formula & space group & functional & bulk elastic modulus [GPa] & expt. \\
\hline
HfZr3S2Se6 & Pm & SevenNet-0+D3(BJ) (machine-learned potential) & 33 & - \\
rhombohedral C$_4$Si & R$\bar{3}$m, rhombohedral & GFN1-xTB (tight binding) & 335 & - \\
cubic NbWSrKO$_6$ & F$\bar{4}$3m, cubic & PET-OMat-S (machine-learned potential) & 168 & - \\
monoclinic Ni$_3$PtGe$_4$ & Pm, monoclinic & MACE-MPA-0 (machine-learned potential) & 124 & - \\
CdZnSi2O6 & C2/c & SevenNet-0 (machine-learned potential) & 80 & - \\
trigonal Al$_3$AsSb$_2$ & P3m1, trigonal & GGA-PBE & 54 & - \\
trigonal Ga$_2$InSb$_3$ & P3m1, trigonal & GGA-PBE & 41 & - \\
monoclinic InYSc$_4$N$_6$ & Pm, monoclinic & MACE-MPA-0 (machine-learned potential) & 177 & - \\
cubic TiGe & Fm$\bar{3}$m, cubic & LDA & 129 & - \\
rhombohedral AlGaNP & R3m, rhombohedral & LDA & 115 & - \\
wurtzite boron monophosphide & - & GGA-PBE & 162 & BP (F-43m): bulk modulus 173 GPa \\
trigonal AlGaAs$_2$ & P3m1, trigonal & PET-MAD-S 1.6 (machine-learned potential) & 67 & - \\